Q: What does DFT-HSE06 give for Li3BiS3 [R-3]?
A: The calculated least direct gap is 3.18 eV, the calculated band gap with spin-orbit coupling is 2.23 eV and the calculated least direct gap with spin-orbit coupling is 2.39 eV.

Q: What does r²SCAN+rVV10 give for triclinic C16H12Cl4CuN2O5 [No. 2]?
A: The mean Bader basin volume (N) is 12.9 Å³, the mean Bader basin volume (H) is 5.1 Å³, the mean Bader basin volume (Cu) is 10.4 Å³, the mean Bader basin volume (C) is 9.2 Å³, the mean Bader basin volume (O) is 16.5 Å³ and the mean Bader basin volume (Cl) is 28.5 Å³.

Q: What does r²SCAN+rVV10 shifted to the HSE06 gap give for triclinic C22H10O4 [No. 2]?
A: The calculated onset above band gap is 0.13 eV, the onset of direct absorption at 10 per μm is 3.10 eV, the direct absorption at 589 nm is 0.00 per μm and the efficiency of an ideal solar cell 0.5 μm thick by direct absorption is 7.6 %.

Q: What does DFT-r2SCAN give for rhombohedral KBrF2 [No. 166]?
A: The mean Bader charge (K) is 0.91 e, the mean Bader charge (Br) is 0.41 e and the mean Bader charge (F) is -0.66 e.

Task: estimate the DFT-r2SCAN result for orthorhombic Hf3Fe2Ga6 [No. 59].
Answer: mean Bader charge (Hf) 1.38 e, mean Bader charge (Fe) -0.16 e and mean Bader charge (Ga) -0.64 e

Task: estimate the r²SCAN+rVV10 result for monoclinic Y6CuTe5 [No. 12].
Answer: states at the Fermi level per eV per atom of its element (Y 4d) 0.45, states at the Fermi level per eV per atom of its element (Cu 3d) 0.11, states at the Fermi level per eV per atom of its element (Te 5s) 0.003 and states at the Fermi level per eV per atom of its element (Te 5p) 0.051

Task: estimate the DFT-r2SCAN result for monoclinic CrNi3P4 [No. 6].
Answer: net moment 0.00 μB/atom

Task: estimate the DFT-r2SCAN result for trigonal Ti8Zn2C3N3 [No. 164].
Answer: bulk modulus 185 GPa